Simulation summary

Within PET-OMat-S (machine-learned potential), InAs (indium(III) arsenide) (+2% (001) biaxial strain) is found to have a lowest optical phonon at the zone centre (negative if imaginary) of 192.3 cm⁻¹.
orthorhombic Fe3 Mn1 Ni5 Pt3 [#47] was studied in MACE-MPA-0 (machine-learned potential), where its lowest optical phonon at the zone centre (negative if imaginary) equals 74.86 cm⁻¹.
Within DFT (PBE), rutile germanium oxide [#136] (+0.5% (001) biaxial strain) is found to have a lowest optical phonon at the zone centre (negative if imaginary) of 152.6 cm⁻¹.
Within DFT (PBE), tetragonal F1 H2 Sc1 [#123] (in the unit cell of InH2F) is found to have a lowest optical phonon at the zone centre (negative if imaginary) of -439.8 cm⁻¹.